Computed values

MACE-MPA-0 (machine-learned potential) run on C15 TaV2, +2% [001] uniaxial strain finished: energy relative to the unstrained cell = 5.070 meV/atom, uniaxial stress, positive in tension = 5.298 GPa
MACE-MPA-0+D3(BJ) (machine-learned potential) run on tetragonal CsSnI2Br (space group P4/mmm), under biaxial strain of +2.4% in the (001) plane finished: energy relative to the unstrained cell = 6.872 meV/atom, mean in-plane stress, positive in tension = 0.981 GPa
DFT-PBEsol run on YScAlN3 (space group Imm2), -1% biaxial strain in the (010) plane finished: energy relative to the unstrained cell = 3.260 meV/atom, mean in-plane stress, positive in tension = -4.545 GPa
DFT-PBEsol run on monoclinic SiGe (space group Cm), under biaxial strain of +1.2% in the (001) plane finished: energy relative to the unstrained cell = 3.156 meV/atom, mean in-plane stress, positive in tension = 1.939 GPa